Calculated properties

Al7Au3Ca (space group R-3c) was studied in r2SCAN, where its ⟨ε2^inter⟩ (800–2500 nm) equals 32. Within r2SCAN, B6PtSc2 (space group Pbam) is found to have a ⟨ε2^inter⟩ (800–2500 nm) of 35. BLaNPt (space group P4/nmm) was studied in r2SCAN, where its ⟨ε2^inter⟩ (800–2500 nm) equals 16. Within r2SCAN, CaRh4Sc3 (space group R-3m) is found to have a ⟨ε2^inter⟩ (800–2500 nm) of 32. PdPt6Rh (space group P4/mmm) was studied in r2SCAN, where its ⟨ε2^inter⟩ (800–2500 nm) equals 72. CaMgIn3 (space group I-4m2) was studied in r2SCAN, where its ⟨ε2^inter⟩ (800–2500 nm) equals 23. C2ScTe2Zr3 (space group P3m1) was studied in r2SCAN, where its ⟨ε2^inter⟩ (800–2500 nm) equals 27. Hf4Ir5Zn (space group P4/mmm) was studied in r2SCAN, where its ⟨ε2^inter⟩ (800–2500 nm) equals 22. Within r2SCAN, IrV (space group Cmcm) is found to have a ⟨ε2^inter⟩ (800–2500 nm) of 44. Within r2SCAN, CrPdV2 (space group P4/mmm) is found to have a ⟨ε2^inter⟩ (800–2500 nm) of 43. Within r2SCAN, Pd2Cu2Ag7 (space group C2/m) is found to have a ⟨ε2^inter⟩ (800–2500 nm) of 26. AsLaNi (space group P63/mmc) was studied in r2SCAN, where its ⟨ε2^inter⟩ (800–2500 nm) equals 16.